Simulation summary

Compound, Symmetry, Functional, Remark, Highest zone-center phonon frequency [cm⁻¹]
MnFeNi, P3m1, MEAM (force field), without LO-TO splitting, 232